DFT results

crystal  symmetry  system  method  remark  result
rhombohedral Mg1 Sc2 Se1 (11-20) surface  R-3m  5.4 Å slab  vdW-DF2  -  electron work function 3.57 eV
monoclinic Bi1 Cs2 O10 Sb1 Sr4  C2/m  -  evGW0@r2SCAN  -  median energy of optical excitations 11.21 eV
tetragonal Br1 Cl5 Cs2 Ru1  I4mm  neutral missing Ru atom (VRu), 36 atoms/cell  DFT (LDA)  -  DOS near EF (about ±0.4 eV) 0.462 states/eV per atom; near-EF spin polarization -68.39 %; net spin magnetic moment per cell 6.006 μ_B; max. atomic spin moment ms 1.360 μ_B
orthorhombic Mg1 O3 Sn2  Pmmn  free-standing 2D crystal, 2-layer slab  HSE06+D3  -  computed smallest valence-to-conduction band gap at the same k-point 2.563 eV
hexagonal Bi1 Na3 Sb2 Sr3 (10-10) surface  P-62m  21.3 Å slab  DFT-HSE06  -  E_surf 0.62 J m⁻²
monoclinic Bi1 Sb3 Se4 Te2  Cm  free-standing 2D crystal, 2-layer slab  HSE06+D3  -  cleavage energy 0.23 J m⁻²
tetragonal Hf3 Si2  P4/mbm  Na replacing Hf (NaHf) (6-fold site), substitution level 1/18  vdW-DF-cx  doubtful: it includes the strain energy of another functional's geometry  ΔE_sub 3.31 eV
orthorhombic Nb2 Se8 Ta1 W1  Pmm2  neutral Ta self-interstitial (Ta_{i}), 24 atoms/cell  vdW-DF-cx  -  DOS near EF (about ±0.4 eV) 0.301 states/eV per atom